Ta2ReAu [P4/nmm]
functional: r²SCAN
density: 18.41 g/cm³
energy above competing phases: 70 meV/atom
cohesive energy: 6.98 eV/atom
states at Fermi level: 0.43 per eV per atom